Li4SO3H4 in Pm by r2SCAN (remark: doubtful: the cell and its end members may not have kept one structure) => E_mix (ref. LiOH and LiSH, both Ama2) 37.87 meV/atom